Calculated properties

Compound; Symmetry; Case; Theory; Largest unscreened (instantaneous) d-shell local moment [μB]
orthorhombic distrontium cuprate; #71; uniaxial strain ε = +1% along [001]; PBEsol+DMFT; 0.763